hexagonal Ti (P6$_{3}$/mmc, hexagonal), cadmium on a titanium site at an I2-type (0001) stacking fault; r²SCAN (remark: this method probably overstates the magnetism); d$_{NN}$(Cd), site closest to fault plane 2.95 Å; nearest-neighbor distance of Cd far from the fault 2.916 Å; relaxation volume Ω$_{rel}$ in the bulk-like region distant from the fault 2.4 Å³
cubic GaAs (F$\bar{4}$3m, cubic), Cd_Ga substitutional defect at a 30° Shockley partial with As core, Burgers vector 1/6⟨112⟩, line along ⟨110⟩, glide plane (111), core structure: glide set, with its core atoms paired along the line, one defect per 16.0 Å of line; r²SCAN; d$_{min}$(Cd–X) in bulk, X = any neighboring atom, charge state -1 2.58 Å; Löwdin charge of Cd in the bulk, charge state -1 1.29 e